DFT results

| compound | symmetry | case | functional | remark | me* [m0] |
|---|---|---|---|---|---|
| Mo4S5Se3 | No. 8 | under biaxial strain of -3.6% in the (100) plane, other dimensions fixed | r2SCAN+rVV10 | doubtful | 0.47 |
| Be3Cd2Se7Zn2 | No. 160 | - | PBEsol | - | 0.14 |